DFT results

| Compound | Symmetry | Method | Remark | Total magnetic moment per atom [μ_B/atom] |
|---|---|---|---|---|
| Ni5Ga3Ge2 | Cmcm | r2SCAN meta-GGA | - | 0.00 |
| Al8Fe4Sm | I4/mmm | r2SCAN meta-GGA | 4f moments left out; the magnetic order is undecided | 0.56 |
| TbPd3In2 | P-3m1 | DFT (PBE) | 4f moments left out | 0.00 |
| Rb2NiCl6 | P63mc | r2SCAN+rVV10 | - | 0.00 |
| LuNi2Zr | Amm2 | r2SCAN meta-GGA | - | 0.00 |
| Li3FeSiO5 | C2 | PBE+U | - | 0.00 |
| AuInPdZr | F-43m | r2SCAN meta-GGA | - | 0.00 |
| O4ReRu | C2/m | r2SCAN meta-GGA | - | 0.13 |
| bismuth orthovanadate | P21/m | r2SCAN meta-GGA | - | 0.00 |
| CdSbO2Cl | Pbcm | r2SCAN meta-GGA | - | 0.00 |
| CuGeO6Te | C2 | r2SCAN meta-GGA | - | 0.00 |
| Tl2Si2S5 | I-4 | r2SCAN meta-GGA | - | 0.00 |